amorphous InGaZnO4 cooled from the melt at 3 K/ps, O atom (bonded to 3 Ga; 2.91 Å from the defect) at an O vacancy (charge +2; the missing O was bonded to 3 In; nearest metals In at 1.9 Å, In at 2.3 Å, In at 2.3 Å, Ga at 3.0 Å and Ga at 3.5 Å) by HSE06 on r²SCAN geometries (remark: such values missed their lab check; a learned potential made the glass) → electric quadrupole coupling constant C_Q of the O-17 nucleus 5.36 MHz